Crystal	Space group	Theory	Remark	Mean electron mass [m_e]
KAl2NbO6	R3	DFT (LDA)	-	1.98
SnHgS2	R3m	DFT-PBEsol	doubtful	0.16
Rb2KInIBr3	Pm	DFT-PBEsol	doubtful	0.56
CsRb2InI6	R3	DFT (r2SCAN)	-	0.86
BeHgZnTe3	Imm2	MS0	-	0.10
ordered Si0.75Ge0.25TeI	P1	rVV10	doubtful: it relaxed to a cell whose proportions differ from the given one's by over 8%	0.13
CsRb2K2H5	C2/m	DFT-PBEsol	doubtful	0.51
YSc2InN4	Pmmm	DFT-PBEsol	-	0.27
SbGaF6	R-3	DFT (r2SCAN)	doubtful	0.71
ordered MgTe0.25S0.5Se0.25	Pmm2	DFT-PBEsol	-	0.24
Cu2GaBSe4	I-4	r2SCAN+SOC	-	0.13
ordered CuGaS0.5Te1.5	C2	DFT (LDA)	doubtful: the gap is so narrow that the bands may be inverted	0.05
BaSbO3	R-3	DFT (r2SCAN)	-	0.29
SrIn2SnO6	R3	TASK	-	0.29
Y3O4I	P4/mmm	OFR2	-	0.91
ordered Cd0.2Zn0.8S0.4Te0.6	Cm	SOGGA	-	0.10
ordered CdSiP1.5Sb0.5	C2	DFT (LDA)	-	0.20
CsRb2TlCl6	R3	DFT (r2SCAN)	-	1.21
BSi2As	I-42d	DFT (r2SCAN)	doubtful: the gap is so narrow that the bands may be inverted	0.29
In3Ga5N8	P3m1	r2SCAN+D3(BJ)	-	0.11
ordered SnPbSTe0.5Se0.5	Pm	rev-vdW-DF2	-	0.22
CsNaHgS2	I-4m2	vdW-DF-C09	-	0.20
ordered Cs0.5Rb0.5VN2	F-43m	PBEsol+SOC	-	0.21
LuGdO4	Cm	DFT (r2SCAN)	doubtful	1.96